DFT results

At the r2SCAN meta-GGA level, monoclinic Au₂La₃Ge₂ (C2/m) shows a 5d orbital population per La atom (occupied states) of 2.1, an occupied La 5d band center relative to the Fermi level of -2.36 eV, a 4f orbital population per La atom (occupied states) of 0.2, an occupied La 4f band center relative to the Fermi level of -1.97 eV, a 5d orbital population per Au atom (occupied states) of 9.5 and an occupied Au 5d band center relative to the Fermi level of -5.12 eV. According to r2SCAN meta-GGA, tetragonal PdCoSc₂C (P4/mmm) has a 2p orbital population per C atom (occupied states) of 3.5 and an occupied C 2p band center relative to the Fermi level of -3.82 eV. According to r2SCAN meta-GGA, triclinic WAgCa₂O₆ (P1) has a 4d orbital population per Ag atom (occupied states) of 9.4, a centroid of the occupied Ag 4d PDOS (E_VBM = 0) of -2.99 eV, a 5d orbital population per W atom (occupied states) of 3.1, a centroid of the occupied W 5d PDOS (E_VBM = 0) of -4.76 eV, a 2p orbital population per O atom (occupied states) of 5.0 and a centroid of the occupied O 2p PDOS (E_VBM = 0) of -2.77 eV. According to r²SCAN+rVV10, monoclinic SnCuGeTe₃ (P2₁/m) has a 3d orbital population per Cu atom (occupied states) of 9.8, an occupied Cu 3d band center relative to the Fermi level of -2.70 eV, a 5s orbital population per Sn atom (occupied states) of 1.8, an occupied Sn 5s band center relative to the Fermi level of -6.17 eV, a 5p orbital population per Sn atom (occupied states) of 2.0 and a 4s orbital population per Ge atom (occupied states) of 1.8.